Computed values

PBEsol gives randomly distributed Al vacancies in Mo3Al (Pm-3n) (c = 6.2/100 per lattice site, or 25% relative to Al sites only) a closest Al···Al contact of 4.11 angstrom, a shortest Al–Mo distance of 2.70 angstrom and a closest Mo···Mo contact of 2.36 angstrom.

DLPNO-CCSD(T)/CBS//B3LYP-D4 plus ωB97M-V/SMD solvation gives the aqueous cleavage of the Si-Si bond of SiH2F-SiH3 (a cluster model of silicon) by OH⁻ (3 further explicit waters, etchant at 1 mol/L, associative path) (remark: this method missed its lab check; no saddle was found, so a constrained structure stands in for it; in ωB97M-V/SMD it lies below a neighboring minimum, so is no barrier from that side) a ΔG‡(TS1) vs. separated reactants (Si–O formation + H transfer, 25 °C) of 34.2 kJ mol⁻¹.

transition-state theory on rev-vdW-DF2//r2SCAN+rVV10 gives the reaction O-H* + RuCp2 → O-Ru(C5H5)* + CpH (RuCp2 = bis(cyclopentadienyl)ruthenium) on (0001) surface of wurtzite CoO bearing 5.7 bridging OH groups per square nanometre, representing cobalt native oxide (1.40 nm² supercell, gas pressure 10 Pa) (remark: this method missed its lab check on sticking probabilities; this method nearly closes the oxide's gap; with estimated vibrations) a log10 of the surface reaction rate constant relative to the adsorbed state, k in s⁻¹, T = 250 °C of -2.6.

PBE0-D3(BJ)//ωB97X-D3(BJ) gives gaseous WOF4(NHMe2) (name: (dimethylamine)tetrafluorooxotungsten) (remark: not checked against measurements) an IP_vert of 10.82 eV, an adiabatic IP (cation fragments into a weakly bound complex) of 8.86 eV, a VEA of 1.13 eV, an EA_adiab of 1.66 eV and a vertical detachment energy (VDE) of the anion of 2.35 eV.

ωB97M-V without VV10//ωB97X-D3(BJ) gives gaseous Rh(PH3) (name: (phosphine)rhodium) a permanent dipole moment of 0.58 D.

scalar-relativistic r2SCAN predicts that the Ru + W system (two neutral atoms in free space) (pair energy minus the sum of the isolated-atom energies, lowest state found) (remark: not checked against measurements; lacks spin-orbit coupling, which matters here) has an interatomic potential at 1.1 Å of 130.4 eV, an interatomic potential at 1.2 Å of 76.81 eV, an interatomic potential at 1.3 Å of 43.73 eV, an interatomic potential at 1.4 Å of 23.47 eV, an interatomic potential at 1.5 Å of 11.22 eV and an interatomic potential at 1.6 Å of 3.994 eV.

ωB97M-V without VV10//ωB97X-D3(BJ) gives gaseous LaHEt2 (name: diethylhydridolanthanum) (remark: not checked against measurements) a static electronic polarizability (αxx + αyy + αzz)/3 of 16.4 Å³.

LAK on r2SCAN geometries predicts that an In atom (neighbours O at 2.01, 2.14 and 2.23 Å; nearest metal Zn at 2.61 Å; 2.96 Å from the defect) with the most spin in its sphere at an O vacancy holding one H (charge 0; as H on metal; the missing O was bonded to 3 In and 1 Ga; nearest metals Ga at 1.9 Å, In at 2.6 Å, In at 2.6 Å, In at 3.2 Å and Ga at 3.2 Å) in reduced-density amorphous InGaZnO4 (ρ = 5.53 g cm⁻³) (remark: a learned potential made the glass; this form is never the stable one in HSE06) has a l = 0 component of the spin population in the atom's PAW augmentation sphere of 0.154 electrons, a p-orbital spin population in the atom's PAW sphere of 0.107 electrons and a d-projected spin population within the atomic PAW sphere of -0.002 electrons.

r2SCAN gives an H-occupied O vacancy in amorphous Ga-Zn oxide with Ga:Zn = 1:1 (two H–Ga bonds (1.59 Å, 2.14 Å), first O neighbour of H at 2.64 Å, defect in the -1 charge state) (remark: a learned potential made the glass; this method's wavenumbers just missed their lab check) a harmonic ν_max of H of 1798 cm^-1 and a net atomic charge of H from Bader analysis of -0.45 e.

rev-vdW-DF2 predicts that the surface reaction CH2CHCH* → CHCHCH* + H* on the Si-terminated IrSi(011) surface (axes b < a < c) has a transition-state C–H bond length for the bond being broken of 1.39 angstrom, a magnitude of the TS imaginary frequency with the slab atoms held fixed of 877 cm^-1, a q_Bader(ads) at the TS of -1.18 e and a ΔZPE‡ (forward) of -0.18 eV.

ωB97M-V/SMD//B3LYP-D4 predicts that the aqueous reaction Si(OH)2NH(SiH2NH)3 (ring cluster model of silicon nitride) + HF2⁻ with Si–N cleavage at Si(OH)2-NH (3 additional explicit H₂O, etchant at 1 mol L⁻¹, associative reaction path) (remark: this method missed its lab check; the change with temperature is unreliable; ωB97M-V's Si-N barriers are far below those from measured etch rates) has a ΔG‡(80 °C, largest rise from reactants or any earlier minimum) of 67.0 kJ mol⁻¹ and a log10 of the per-bond transition state theory rate in s⁻¹ at 80 °C in 1 M etchant of 3.0.

DD-PBE0 predicts that O at an interstitial site in amorphous In-Ga-Zn oxide (In:Ga:Zn = 3:1:1 at. ratio) (where at net charge 0 the defect is a peroxide dumbbell, its two O ends bound to In at 2.26/2.29/2.31 Å and 2.27/2.28 Å respectively) (remark: a learned potential made the glass; not checked against measurements, and a related check on crystals missed; a single hole may be bound too weakly; one site in one model) has an Ec − ε(0/−) of 0.31 eV, an Ec − ε(−/2−) of 0.71 eV, an ε(0/−) − Ev of 2.48 eV and an ε(−/2−) − Ev of 2.07 eV.

optB88-vdW//rev-vdW-DF2 gives the reaction CH3CO* → CH3C* + O* on Rh(111) (remark: the same calculation in rev-vdW-DF2 missed its lab check) an activation energy from the adsorbed reactant of 1.36 eV.

ωB97M-V/SMD//B3LYP-D4 with no outer waters gives the [Cr(C3H4N2)(OH)(H2O)4]²⁺ complex in water (octahedral, quartet, ligand bound by 1 ring N, protonated at ring N; ligand, in any protonation state: pyrazole) a Wiberg index of the bond between chromium and the ligand's endocyclic nitrogen of 0.43, a Wiberg bond index (WBI) between Cr and the hydroxo ligand of 0.69, a WBI_min(Cr–OH2) of 0.25 and a maximum Cr–OH₂ Wiberg bond index of 0.33.

dielectric-dependent range-separated hybrid r2SCAN gives H interstitial inside the layer of free-standing monolayer 1T-PtSe2 a ground-state charge for electron chemical potential at midgap of 0.00 e, a most positive stable charge state of 1 e and a q_min (stable charge states) of -1 e.

optB88-vdW//rev-vdW-DF2 predicts that HCHO on Si-terminated tetragonal MoSi2(112) (remark: the same calculation in rev-vdW-DF2 missed its lab check on binding energies) has a free energy of adsorption with harmonic vibrational contributions at 200 °C and 10 Pa of -0.49 eV, a free energy of adsorption with harmonic vibrational contributions at 300 °C and 10 Pa of -0.23 eV and a free energy of adsorption with harmonic vibrational contributions at 400 °C and 10 Pa of 0.03 eV.

scalar-relativistic LDA predicts that the Cu + Zr system (two neutral atoms in free space) (energies in the center-of-mass system, collision at zero impact parameter, lowest state found) (remark: not checked against measurements) has a r_min(E = 1 eV) of 1.738 angstrom, a r_min(E = 3 eV) of 1.648 angstrom, a r_min(E = 10 eV) of 1.473 angstrom, a r_min(E = 30 eV) of 1.269 angstrom, a r_min(E = 100 eV) of 1.023 angstrom and a r_min(E = 300 eV) of 0.806 angstrom.

ωB97M-V//ωB97X-D3(BJ) gives gaseous RuH2⁺ (quartet, rearranged, cation of: ruthenium dihydride) (remark: the doublet is spin-contaminated, so the true gap may differ much) a doublet–quartet electronic energy gap (ED − EQ) of 0.52 eV.

r2SCAN+rVV10 gives the reaction SiH2CH3* → SiH2* + CH3* (decomposition of an adsorbed fragment; the group's CH3 moves to a surface Si atom that is three or more bonds from its site, and its Si atom bonds to a surface Ge atom that is two bonds from its site) at the two atoms of one dimer (Si-SiH2CH3 and Si-H) on otherwise clean Si0.5Ge0.5(001)-(2×1) strained to the Si lattice constant (−2.0%) (in-plane supercell area 2.36 nm²) (remark: this method missed its lab check on barriers; a state with two lone dangling bonds may have a lower, spin-polarized form; one random arrangement of the alloy) an activation energy from the start of the reaction path of 1.25 eV and a reverse barrier of 1.46 eV.

HSE06 on r2SCAN geometries gives an O atom (bonded to 4 In; 3.58 Å from the defect) at an O vacancy (charge +2; the missing O was bonded to 4 In; nearest metals In at 2.0 Å, In at 2.4 Å, In at 2.5 Å, In at 2.7 Å and In at 3.2 Å) in In2O3 in the amorphous state (remark: such values missed their lab check; a learned potential made the glass; includes a lasting rearrangement of the glass; the sign means little, as η is near 1) a nuclear quadrupole coupling constant C_Q of ¹⁷O of -2.56 MHz.

HSE06 on r2SCAN geometries predicts that an O atom (neighbours Ga at 1.90 Å (which has 3 O), Zn at 1.93 Å (4 O), Zn at 1.99 Å (4 O), Zn at 2.28 Å (5 O); 2.73 Å from the defect) at an O vacancy (charge +1; the missing O was bonded to 2 Ga and 1 Zn; nearest metals Ga at 1.8 Å, Zn at 2.2 Å, Ga at 2.3 Å, Zn at 3.1 Å and Ga at 3.1 Å) in non-crystalline In–Ga–Zn oxide with [In]:[Ga]:[Zn] = 1:3:6 (remark: a learned potential made the glass; it may ionize in a larger cell; this form is never the stable one in HSE06) has a l = 0 component of the spin population in the atom's PAW augmentation sphere of 0.009 electrons and a p-orbital spin population in the atom's PAW sphere of 0.053 electrons.

DD-RSH-CAM gives Br on O's site in HfZrO4 (P-1) (an ordered alloy, on the 2i site with 1 Hf + 2 Zr + 1 O neighbours at a mean 2.20 Å) (remark: a lower state may be missing; this method missed its lab check) an ε(+/0) − Ev of 5.61 eV and an Ec − ε(+/0) of 0.90 eV.

PBEsol on HSE06 geometries gives a phosphorus dopant on a silicon site next to an arsenic dopant on a silicon site in quartz (silicon(IV) oxide) (P3221) (charge -1, spin 1/2, about C1 symmetry, nucleus: P with 4 O at 1.45 to 1.57 Å, part of the defect, 3.87 Å from the atom with the most spin) (remark: this charge is never the stable one) a spin density integrated over the atom's Voronoi cell of 0.006 electrons.

LAK on r2SCAN geometries gives an O atom (bonded to 2 In and 2 Zn at 2.00 to 2.21 Å) in amorphous In-Ga-Zn oxide (In:Ga:Zn = 3:1:2) (defect-free, quenched sample 5) (remark: such values missed their lab check; a learned potential made the glass) a nuclear quadrupole coupling constant C_Q of ¹⁷O of 2.01 MHz.